Computed values

ordered ZnS0.5Te0.5 (space group P-4m2, No. 115), -1.5% biaxial strain in the (001) plane / PBEsol+D3(BJ)+U / total energy per atom referenced to zero strain 2.718 meV/atom / mean in-plane stress (negative in compression) -1.288 GPa